Simulation summary

We ran HSE06 on the (10-11) surface of Ta2Nb2C3 in R-3m (10.7 Å film) (remark: doubtful: the cells may differ in a second way, such as a distortion that only some of them made, so their differences needn't come from the stated change) and found that its density of states within about 0.2 eV of the Fermi level is 0.292 states/eV per atom.